Computed values

* aqueous reaction with reactants HF and Ti(OH)3(NHTiF3) and products TiF4 and Ti(OH)3(NH2), pure water as a continuum only, non-dissociated solutes at 1 mol/L: r2SCAN-D4/SMD//B3LYP-D4 (remark: checked against only a few measurements; the continuum hydrates HF too weakly) Gibbs free energy of reaction at 25 °C -114.2 kJ mol⁻¹
* wurtzite aluminium nitride (P6_3mc), silicon-vacancy pair (Si_Al–v_Al), charge -1, spin 1/2, about C1 symmetry, nucleus: Al with 4 N at 1.89 to 1.90 Å, 4.62 Å from the atom with the most spin: DFT-HSE06 ²⁷Al C_Q 1.70 MHz, quadrupole asymmetry parameter 0.34, spin density integrated over the atom's Voronoi cell 0.004 electrons, spin-up minus spin-down s occupation in the atom's PAW sphere 0.001 electrons, net p-electron spin within the atom's projector augmented-wave sphere 0.002 electrons, d-orbital spin population in the atom's PAW sphere 0.001 electrons
* clean m-ZrO2(-111), Cl atom (bonded to Cl) of intact adsorbed Cl2, surface concentration Γ = 0.75 nm⁻²: HSE06 ΔSCF on r2SCAN+rVV10 geometries (remark: not checked against measurements; at best metastable, as a reacted form is lower; less sure, as electrons probably drifted into a level that the hole pulls down) Cl 2p3/2 binding energy minus that of Cl bonded to Cl in gaseous Cl2 -2.68 eV
* clean nickel (111) surface, ordered monolayer of the phosphonic acid C18H39O3P (R-PO(OH)2 → RPO3* + H2, R = octadecyl), grafting density 3.21 molecules/nm², 1 per simulation cell: r2SCAN+rVV10 on rev-vdW-DF2 geometries (remark: this kind of calculation missed its lab check; such changes were mostly too negative) work function difference (coated minus uncoated) -0.75 eV
* Cl-covered GaAs(110) at a coverage of 8.9 Cl atoms/nm², starting from the clean surface, 1.35 nm^2 surface supercell: r2SCAN+rVV10 (remark: a rebuilt layer, which a real surface needn't reach; this method missed its lab check on level shifts) surface-modification-induced change in vacuum level relative to the electrostatic potential at the slab center 1.32 eV
* C (Fd-3m), Au on C's site, net spin 2 μB at charge -1 and 1 μB at charge -2: DFT-HSE06 (remark: such values missed their lab check) full width at half maximum of the emission band at 0 K for electron capture at charge -1 0.14 eV, photoluminescence linewidth at 0 K for recombination of a valence-band hole with the defect in charge state -2 0.16 eV
* Cl at the Σ3 (112)[1-10] CTB in BCC W, areal solute density 1.36 atoms/nm²: RPBE (remark: the same calculation in r2SCAN missed its lab check) strongest-binding-site segregation energy, relative to the most stable site in bulk W (negative if bound) -0.76 eV
* the aqueous equilibrium [Ru(C6H4O2)2(H2O)2]⁻ ⇌ [Ru(C6H4O2)2(OH)(H2O)]²⁻ + H⁺, ligand, in any protonation state: catecholate: r2SCAN-D4/SMD//B3LYP-D4 with 12 explicit outer waters (remark: the same calculation in ωB97M-V/SMD missed its lab check; the method's mean absolute error on like measurements is 2.6 log units) pKa value at 25 °C 6.5